Simulation summary

CuBa₄ [Pm3̄m, no. 221]; DFT (r2SCAN); density of states at the Fermi level: 0.45 per eV per atom; band-structure Sommerfeld coefficient γ_band: 5.30 mJ/(mol K²)
PdRh₂Ba₈ [C2/m, no. 12]; DFT (r2SCAN); density of states at the Fermi level: 0.65 per eV per atom; band-structure Sommerfeld coefficient γ_band: 16.8 mJ/(mol K²)
V₄MgS₈ [R3̄m, no. 166]; DFT (r2SCAN); density of states at the Fermi level: 0.19 per eV per atom; band-structure Sommerfeld coefficient γ_band: 6.0 mJ/(mol K²)
AlZn₂Sc₂ [Immm, no. 71]; DFT (r2SCAN); density of states at the Fermi level: 0.78 per eV per atom; band-structure Sommerfeld coefficient γ_band: 9.20 mJ/(mol K²)
IrSr₄Ge [C2/c, no. 15]; DFT (r2SCAN); density of states at the Fermi level: 0.29 per eV per atom; band-structure Sommerfeld coefficient γ_band: 4.08 mJ/(mol K²)
Ba₃S₂ [R3̄m, no. 166]; r²SCAN+rVV10; density of states at the Fermi level: 0.59 per eV per atom; band-structure Sommerfeld coefficient γ_band: 7.00 mJ/(mol K²)
Hf2FeCoIr2In2 [P-4m2]; DFT (r2SCAN); density of states at the Fermi level: 0.30 per eV per atom; band-structure Sommerfeld coefficient γ_band: 5.68 mJ/(mol K²); formation energy with SOC: -0.500 eV/atom
CuCa₂Sr [P4/mmm, no. 123]; DFT (r2SCAN); density of states at the Fermi level: 0.49 per eV per atom; band-structure Sommerfeld coefficient γ_band: 4.60 mJ/(mol K²)
YScC [P3m1]; r²SCAN+rVV10; density of states at the Fermi level: 0.49 per eV per atom; band-structure Sommerfeld coefficient γ_band: 3.45 mJ/(mol K²)
V₄PdS₈ [I4̄m2, no. 119]; DFT (r2SCAN); density of states at the Fermi level: 0.19 per eV per atom; band-structure Sommerfeld coefficient γ_band: 5.7 mJ/(mol K²)
RuLa₂Sr [R3̄m, no. 166]; DFT (r2SCAN); density of states at the Fermi level: 0.51 per eV per atom; band-structure Sommerfeld coefficient γ_band: 4.80 mJ/(mol K²)
WFeN₂ [P6₃/mmc, no. 194]; DFT (r2SCAN); density of states at the Fermi level: 0.18 per eV per atom; band-structure Sommerfeld coefficient γ_band: 1.68 mJ/(mol K²)
IrCaO₄ [P2₁, no. 4]; DFT (r2SCAN); density of states at the Fermi level: 0.09 per eV per atom; band-structure Sommerfeld coefficient γ_band: 1.26 mJ/(mol K²)
ZnSr₂ [C2/m, no. 12]; DFT (r2SCAN); density of states at the Fermi level: 0.89 per eV per atom; band-structure Sommerfeld coefficient γ_band: 6.27 mJ/(mol K²)
MoFeN₂ [P6₃/mmc, no. 194]; DFT (r2SCAN); density of states at the Fermi level: 0.21 per eV per atom; band-structure Sommerfeld coefficient γ_band: 1.96 mJ/(mol K²)
AuSrBa [C2/m, no. 12]; r²SCAN+rVV10; density of states at the Fermi level: 0.54 per eV per atom; band-structure Sommerfeld coefficient γ_band: 3.84 mJ/(mol K²)
Mn4As3 [C2/m]; DFT (r2SCAN); density of states at the Fermi level: 0.37 per eV per atom; band-structure Sommerfeld coefficient γ_band: 6.09 mJ/(mol K²)
IrBa₆N [C2/m, no. 12]; r²SCAN+rVV10; density of states at the Fermi level: 0.56 per eV per atom; band-structure Sommerfeld coefficient γ_band: 10.64 mJ/(mol K²)
Ba8Sn2Sb [C2/m]; DFT (r2SCAN); density of states at the Fermi level: 0.29 per eV per atom; band-structure Sommerfeld coefficient γ_band: 7.6 mJ/(mol K²)
Y₃C₂ [P3̄m1, no. 164]; r²SCAN+rVV10; density of states at the Fermi level: 0.13 per eV per atom; band-structure Sommerfeld coefficient γ_band: 1.55 mJ/(mol K²)
MgCaSb₂ [Pnma, no. 62]; r²SCAN+rVV10; density of states at the Fermi level: 0.09 per eV per atom; band-structure Sommerfeld coefficient γ_band: 0.80 mJ/(mol K²)
AgMgCa₆ [I4/mmm, no. 139]; DFT (r2SCAN); density of states at the Fermi level: 0.75 per eV per atom; band-structure Sommerfeld coefficient γ_band: 14.24 mJ/(mol K²)
TiZrC [Pmmn, no. 59]; DFT (r2SCAN); density of states at the Fermi level: 0.41 per eV per atom; band-structure Sommerfeld coefficient γ_band: 2.88 mJ/(mol K²)
GaRuCa₂ [R3m, no. 160]; r²SCAN+rVV10; density of states at the Fermi level: 0.60 per eV per atom; band-structure Sommerfeld coefficient γ_band: 5.68 mJ/(mol K²)
PtBa₆As₂ [C2/m, no. 12]; r²SCAN+rVV10; density of states at the Fermi level: 0.29 per eV per atom; band-structure Sommerfeld coefficient γ_band: 6.21 mJ/(mol K²)
Tl6MoBr12 [P-1]; r²SCAN+rVV10; density of states at the Fermi level: 0.21 per eV per atom; band-structure Sommerfeld coefficient γ_band: 9.3 mJ/(mol K²)
Co₅La [Cmmm, no. 65]; DFT (r2SCAN); density of states at the Fermi level: 0.70 per eV per atom; band-structure Sommerfeld coefficient γ_band: 9.90 mJ/(mol K²)
Ag₂PtY₈ [C2/m, no. 12]; DFT (r2SCAN); density of states at the Fermi level: 0.67 per eV per atom; band-structure Sommerfeld coefficient γ_band: 17.4 mJ/(mol K²)
Pd₆RhNi [P4/mmm, no. 123]; DFT (r2SCAN); density of states at the Fermi level: 0.97 per eV per atom; band-structure Sommerfeld coefficient γ_band: 18.32 mJ/(mol K²)
MgLa₁₂Si₅ [Immm, no. 71]; DFT (r2SCAN); density of states at the Fermi level: 0.63 per eV per atom; band-structure Sommerfeld coefficient γ_band: 26.8 mJ/(mol K²)
Mg₃Sr₂Ba₂ [R3̄m, no. 166]; DFT (r2SCAN); density of states at the Fermi level: 0.82 per eV per atom; band-structure Sommerfeld coefficient γ_band: 13.58 mJ/(mol K²)
Rh₂La₃ [R3̄, no. 148]; DFT (r2SCAN); density of states at the Fermi level: 0.65 per eV per atom; band-structure Sommerfeld coefficient γ_band: 7.65 mJ/(mol K²)